DFT results

Q: What does LDA give for V$_2$Co$_2$SiGe (#115)?
A: The average volume per atom is 13 Å^3/atom.